First-principles data

Compound	Case	Method	Remark	Result
transition-state structure for B diffusing into Al3Ti(110) (Al termination)	θ_B = 1.4 atoms/nm², between the lowest energy minima in the depth ranges 0–2.15 Å and 2.15–5 Å	rev-vdW-DF2	-	B height above the topmost atoms of the clean surface -3.14 angstrom; nearest B–Al separation 1.97 angstrom; nearest B–Ti separation 2.15 angstrom; net charge on boron (Bader partitioning) -2.47 e
B_ad on the (110) face of Cu	B areal density 1.8 nm⁻², minimum-energy site	rev-vdW-DF2	-	B height above the topmost atoms of the clean surface 0.60 angstrom; nearest B–Cu separation 2.01 angstrom; net charge on boron (Bader partitioning) -0.20 e
interstitial B in the subsurface of Si-terminated PtSi(011)	cell axes with b < a < c, 1.3 B/nm², most stable site 2.37–4.73 Å below the surface	rev-vdW-DF2	a host atom moved far off its site	B height above the topmost atoms of the clean surface -4.17 angstrom; nearest B–Si separation 2.01 angstrom; nearest B–Pt separation 2.11 angstrom; net charge on boron (Bader partitioning) -0.90 e